DFT results

With PBE, we obtain for tin dioxide [C2/c] a density ρ of 4.927 g/cm³, a mean nearest-neighbor separation of 1.986 Å, a length of lattice vector a of 10.02 Å, a b of 5.600 Å, a lattice parameter c of 7.433 Å and a conventional unit cell angle β of 103.0 degrees. When SnO2 (cassiterite, P42/mnm) is measured, the density is 6.9 g/cm³ (specific gravity). Calculations on In1 O3 Sc1 [R32] with SevenNet-0 (machine-learned potential) yield a C44 of 61.29 GPa. Calculations on O6 Si2 Sn1 [C2] (at 3 GPa) with PET-OMat-S (machine-learned potential) yield an average volume per atom of 13.6 A^3/atom. Calculations on ordered Cd0.5Zn0.5SiSe3 [R3] with PBEsol yield an electron effective mass m* of 0.08 m_e.